First-principles data

At the DFT (r2SCAN) level, In substituting for Zr in Zr4Co7Ge6 (space group Im-3m) (1 in 8) shows a ΔE_sub of 2.86 eV.
At the DFT (r2SCAN) level, a substitutional indium impurity at the silver site (10-fold site) in Ag3Te2 (space group P2) (1-in-18 replacement) shows a ΔE_sub of -0.75 eV.
According to DFT (LDA), a substitutional sulfur impurity at the antimony site (site 2 of 2) in Ga2PSb (space group P3m1) (1-in-8 replacement) (remark: doubtful) has a ΔE_sub of -0.64 eV.
According to DFT (r2SCAN), Cd substituting for Au (site 2 of 2) in MgAu6Ag (space group P-6m2) (1 in 18) (remark: doubtful) has a ΔE_sub of -0.10 eV.
According to DFT-PBEsol, a substitutional lead impurity at the tin site in Si4Ge3Sn (space group C2) (1-in-6 replacement) has a ΔE_sub of 0.80 eV.
According to DFT-PBEsol, a substitutional manganese impurity at the gold site in NbAu2 (space group P6/mmm) (1-in-18 replacement) (remark: doubtful) has a ΔE_sub of 0.70 eV.
According to BEEF-vdW, a substitutional silicon impurity at the aluminum site in B8 AlAs (1-in-18 replacement) (remark: doubtful: it includes the strain energy of another functional's geometry) has a ΔE_sub of 1.09 eV.
According to optB88-vdW, Mo substituting for Nb in NbNi5 (space group F-43m) (1 in 4) (remark: doubtful: it includes the strain energy of another functional's geometry) has a ΔE_sub of 1.20 eV.